According to DFT (r2SCAN), Pd$_{2}$AuZn$_{3}$ (space group P4/mmm) has a mean imaginary part of the interband dielectric function from 800 to 2500 nm of 30.
According to DFT (r2SCAN), Hf$_{4}$CoCu (space group P4/mmm) has a mean imaginary part of the interband dielectric function from 800 to 2500 nm of 37.
According to DFT (r2SCAN), BaRh$_{2}$Si (space group Pmmn) has a mean imaginary part of the interband dielectric function from 800 to 2500 nm of 27.
At the r2SCAN+rVV10 level, La$_{6}$GeS$_{5}$ (space group C2/m) shows a mean imaginary part of the interband dielectric function from 800 to 2500 nm of 3.2.